Computed values

r²SCAN+rVV10 run on H-covered Al(100) at a coverage of 18.9 H atoms/nm², starting from the clean surface, 1.27 nm² cell (remark: this method missed its lab check on level shifts) finished: Φ = 4.22 eV, ΔWF vs. unmodified surface = -0.20 eV
ωB97M-V//ωB97X-D3(BJ) run on gaseous CoCl2(NH3)⁺, cation of: amminedichlorocobalt finished: spin multiplicity of the lowest electronic state = 5
rev-vdW-DF2 run on CHC(ads) → C2(ads) + H(ads) on Si-terminated CoSi2(111) (remark: this method missed its lab check) finished: reaction barrier measured from the adsorbed reactant = 1.43 eV
r²SCAN+rVV10 run on one Mo atom on free-standing graphene with a divacancy whose 4 rim atoms are replaced by N, where it lands, in a periodic sheet of 70 atoms finished: Φ (atom side) = 4.06 eV
PBEsol run on 4H-carborundum, point defect Ti_i, in the lowest form on its migration path (remark: not checked against measurements) finished: V_rel (q = +2, EF = VBM) = 12.2 Å^3, ΔV_rel (q = +2, EF = EC) = 12.6 Å^3
PBE0-D3(BJ)//ωB97X-D3(BJ) run on the reactant complex of the gas-phase reaction Al(CH3)3 + Si(OOH)(OSiH3)3 → Al(OOSi(OSiH3)3)(CH3)2 + CH4, singlet; second reactant: a molecular model of a hydroperoxide; surface modeled: silica (remark: not checked against measurements) finished: relative enthalpy ΔH at 298 K (isolated reactants taken as zero) = -77.4 kJ/mol
PBEsol ΔSCF on r²SCAN+rVV10 geometries run on gaseous tin tetrabromide (SnBr4), Sn atom (bonded to 4 Br), isolated molecule (remark: its calibration, in a metal, may not carry over) finished: Sn 3d5/2 ionization potential (IP, relative to vacuum, aligned to one experimental line) = 494.25 eV
r2SCAN run on monoclinic hafnium(IV) oxide (P2_1/c, monoclinic), point defect Ir_Hf, net spin 1 μB at charge 0 and 0 μB at charge -1 (remark: the host also self-traps holes; from an extrapolated curve; such barriers missed their lab check, and real ones can be far lower) finished: ΔEb for hole capture, q = -1 (classical, from potential energy curves along the configuration coordinate) = 0.53 eV
transition-state theory on PBEsol with r²SCAN+rVV10's prefactor run on one Mo adatom on strained Cu(100) (εxx = εyy = +1.5%) (remark: not checked against measurements; the prefactor is assumed, and may be tenfold off) finished: atomic exchange rate per path, adatom with surface atom, at 25 °C = 800 s⁻¹, atomic exchange rate per path, adatom with surface atom, at 100 °C = 66000 s⁻¹, atomic exchange rate per path, adatom with surface atom, at 250 °C = 1e+07 s⁻¹, atomic exchange rate per path, adatom with surface atom, at 400 °C = 1.6e+08 s⁻¹
harmonic transition-state theory on RPBE//rev-vdW-DF2 run on the reaction CHOH* → COH* + H* on Al/Rh-terminated RhAl(110) finished: log10 kf(200 °C) in s⁻¹ = 6.2, log10 kf(300 °C) in s⁻¹ = 7.4, log10 kf(400 °C) in s⁻¹ = 8.2, log10 of the reverse rate constant in s⁻¹ at 300 °C, per site at unit coverages = 5.0
LAK on r²SCAN geometries run on a-InGaZnO (In:Ga:Zn = 1:1:2), O vacancy holding one H (charge 0; as H on metal; the missing O was bonded to 1 In and 2 Zn; nearest metals In at 1.6 Å, Zn at 2.2 Å, Zn at 2.4 Å, Zn at 3.1 Å and Ga at 3.4 Å) (remark: not checked against measurements; a learned potential made the glass; it may ionize in a larger cell; this form is never the stable one in HSE06) finished: rms width of the whole ESR spectrum from In, Ga and H hyperfine coupling = 347.9 mT, overall ESR hyperfine broadening from In, Ga and H nuclei (standard deviation σ, single dominant nucleus excluded) = 27.3 mT, normalized participation ratio of the spin density (~160-atom cell) = 0.046
PBEsol ΔSCF on r²SCAN+rVV10 geometries run on silanol-terminated SiO2 (α-cristobalite, (101) face) with 4.9 single ≡Si–OH sites per nm², N atom (in C9H27N3Sn; bonded to H, 2 C and Sn; donating an H bond to O) of reacted Sn(iPr)(NMe2)3 (turned into C9H27N3Sn (with H2 from the slab, on O)), coverage 0.61 per nm² (remark: its lab check passed, but had no case like this; other products may be lower) finished: N 1s XPS peak position on a binding-energy scale zeroed at the adsorbate-free surface's vacuum level and calibrated with one measured line = 405.78 eV
HSE06 on r²SCAN geometries run on a-InGaZnO (In:Ga:Zn = 2:2:1), O atom (bonded to 2 In and 1 Zn; 3.61 Å from the defect) at interstitial H (charge +1; as a hydroxyl; nearest metals Ga at 2.4 Å, In at 2.5 Å, Ga at 2.5 Å, Zn at 2.6 Å and Ga at 2.9 Å) (remark: such values missed their lab check; a learned potential made the glass) finished: ¹⁷O QCC (C_Q) = 6.55 MHz
HISS run on β-gallium sesquioxide (C2/m, monoclinic), point defect C_O, on the O site with 3 Ga neighbours at a mean 1.87 Å, net spin 0 μB at charge +2 and 1 μB at charge +1, in a metastable form at charge +2 (remark: one charge is never the lowest (negative U); this method missed its lab check) finished: (2+/+) CTL above the VBM = 2.04 eV, (2+/+) CTL below the CBM = 3.35 eV
HSE06 + transition-state theory with a kT/h prefactor run on oxygen vacancy near the a-SiO2/a-InGaZnO4 interface (model 2), 1.8 Å into the amorphous SiO2 from interface 1, total charge 0, reaction: Si-Si + a free H atom → Si• + H-Si, or a bridge of H (remark: one path at one site in one model; may include a change elsewhere in the stack; not checked against measurements) finished: common logarithm of the zero-point-corrected back-reaction rate in s⁻¹ at 125 °C = -16.6, common logarithm of the zero-point-corrected back-reaction rate in s⁻¹ at 400 °C = -4.3
a mean-field microkinetic model on RPBE//rev-vdW-DF2 (worse than guessing on published processes) run on thermal ALD of Ir on Ir(211) from Ir(acetylacetonate)(CO)2, followed by H2, doses: 10 Pa for 2 s then 100 Pa for 10 s, with 5 s purges, acac: acetylacetonate (remark: this model missed its lab check; every site acts as a step edge in the model; the precursor already loosens a ligand as it lands; the model has no sink for the precursor's carbon, so any that stays limits growth) finished: low-temperature edge of the ALD window for temperatures scanned from 50 to 400 °C = 100 °C
HSE06 run on tetragonal barium metatitanate (P4mm, tetragonal), point defect Co_Ba (remark: the perfect host is probably unstable at 0 K; less sure for a partly filled d or f shell; a charge may not be stable; the carriers may be the host's own; the host's gap is unsure; this method missed its lab check) finished: (3+/+) CTL above the VBM = 0.24 eV, (3+/+) CTL below the CBM = 3.13 eV
r²SCAN-D4//ωB97X-D3(BJ) run on the gas-phase dissociative ionization e⁻ + ZnH2 → ZnH⁺ + H + 2 e⁻ (remark: not checked against measurements) finished: Eth (thermochemical, 0 K) = 11.38 eV
RPBE//rev-vdW-DF2 run on adlayer of RuCp on Al-terminated RuAl(100), 1.61 nm² cell (remark: not checked against measurements; a forced packing, past saturation; the program warned about an electronic state) finished: ΔEf per adsorbate at 5.6 nm^-2 vs. Ru(s), CH4(g), H2(g), mean = 8.29 eV
HSE06 on r²SCAN geometries run on a-InGaZnO (In:Ga:Zn = 5:1:6), O atom (bonded to 2 In and 2 Zn; 2.75 Å from the defect) at interstitial H (charge -1; as a hydroxyl; nearest metals In at 2.6 Å, In at 2.7 Å, In at 2.7 Å, Zn at 2.8 Å and Ga at 2.9 Å) (remark: such values missed their lab check; a learned potential made the glass; metals trap two of the electrons, and in HSE06 such forms are almost never as stable as charge +1; includes a lasting rearrangement of the glass) finished: ¹⁷O QCC (C_Q) = 2.00 MHz
HSE06-D3(BJ)//r²SCAN+rVV10 with a CCSD(T) cluster correction run on H-terminated Si(001)-(2×1), reaction SiH3CH3(g) + H* → SiH2CH3* + H2(g) (exchange with a surface group; the two bonds swap partners) at a surface Ge atom next to Si, 2.36 nm² cell (remark: not checked against measurements) finished: initial-state adsorption energy ΔE_ads (negative if energetically favourable) = -0.32 eV, ΔE from infinitely separated reactants to infinitely separated products = -0.35 eV
PBEsol ΔSCF on r²SCAN+rVV10 geometries run on (0001)-oriented wurtzite-phase ZnO, surface-hydroxylated to 5.6 bridging OH groups/nm², C atom (bonded to 3 H and C) of intact adsorbed acetic acid, coverage 0.92 per nm² (remark: the slab has an unscreened polarization field; the slab's own field lowers the top's lines by roughly 0.2 eV against the substrate's; at best metastable, as a reacted form is lower; a bond of the surface opens) finished: C 1s XPS peak position on a binding-energy scale zeroed at the adsorbate-free surface's vacuum level and calibrated with one measured line = 288.09 eV
detailed balance with unit sticking on rev-vdW-DF2 run on SiHCl3 adsorbed on Si-terminated HfSi(210) (axes b < c < a) (remark: this method missed its lab check on binding energies; some starts fell apart, so it may be short-lived) finished: log10(kd/s⁻¹) for desorption at 200 °C = -1.2, log10(kd/s⁻¹) for desorption at 300 °C = 1.9, log10(kd/s⁻¹) for desorption at 400 °C = 4.0
r²SCAN+rVV10 on rev-vdW-DF2 geometries run on Co(0001) (clean surface), ordered monolayer of the alkyne C6H10 (R-C≡CH → RCC* + ½ H2, R = butyl), 3.81 molecules per nm², 1 per cell (remark: not checked against measurements; uncertain by about 0.2 μB) finished: change in spin moment of the ferromagnetic slab upon adsorption = -0.3 μB per molecule
DD-PBE0 on HSE06 geometries run on alpha-quartz germanium(IV) oxide, point defect B_Ge, charge 0, spin 1/2, about C1 symmetry, nucleus: O with 2 Ge at 1.74 to 1.75 Å, 2.89 Å from the atom with the most spin finished: a_iso(¹⁷O) = -5.67 MHz, electron–nuclear dipolar coupling constant T for ¹⁷O (A∥ = A_iso + 2T) = -1.81 MHz, ¹⁷O quadrupole coupling constant = -7.61 MHz, N↑ − N↓ in the atom's Voronoi cell = 0.009 electrons
r2SCAN run on nitrogen-on-oxygen substitutional defect in amorphous indium-gallium-zinc oxide (In:Ga:Zn molar ratio of 1:3:2), at an O site originally bonded to Ga at 1.84 Å, Ga at 1.85 Å, Zn at 1.99 Å, Fermi level at the conduction band minimum, against ½N2 and ½O2 (remark: a learned potential made the glass; not checked against measurements, and a related check on crystals missed; a single hole may be bound too weakly; one site in one model) finished: E_form, charge state 0 = 4.41 eV
rev-vdW-DF2 run on MoOBr2* dissociation to MoBr2* + O* over the hexagonal MoSi2(10-11) surface with Si termination (remark: this method missed its lab check) finished: reaction barrier measured from the adsorbed reactant = 1.17 eV
r2SCAN run on Ca-doped m-Hf0.5Zr0.5O2 (P21/c), 3.12 cat% Ca, with 1.56% compensating O vacancies, clamped to the polar phase's (001) plane at +2% biaxial strain, in its own lowest orientation, one quasi-random Zr16Hf15CaO63 cell (remark: not checked against measurements) finished: energy difference from the polar Pca2_1 film, E − E_film(Pca2_1) = -79.7 meV per formula unit
r2SCAN run on elemental silicon (Si), migration of the Mg interstitial, path: the lowest for long-range travel, charge +2 finished: diffusion barrier = 1.09 eV
rev-vdW-DF2 run on adsorbate cyclo[CH2CH2CHCHCH] on a CoSi(100) slab with Co and Si both in the terminating layer finished: minimum adsorbate–surface C–Co distance = 2.08 Å, minimum adsorbate–surface C–Si distance = 1.94 Å, r_max(C–C), adsorbate-internal bonds = 1.56 Å
rev-vdW-DF2 run on elementary step cyclo[C(CH)CHCHCHCH]* → cyclo[C(C)CHCHCHCH]* + H* on the Ru(0001) surface (remark: this method missed its lab check) finished: reaction barrier measured from the adsorbed reactant = 0.37 eV
ωB97X-D3(BJ) run on reactant complex of the gas-phase ligand exchange SiH3N(CH3)2 + Al(N(CH3)2)3 → SiH2(N(CH3)2)2 + AlH(N(CH3)2)2, singlet finished: entropy relative to the separated reactants at 298 K and 1 bar = -206.4 J/(mol K), bond length d_N–Al of the additional bond between the two reacting species = 1.98 Å, N-Al Mayer bond order (extra bond between the reactants) = 0.61, Hirshfeld partial charge summed over the first reactant's atoms = 0.06 e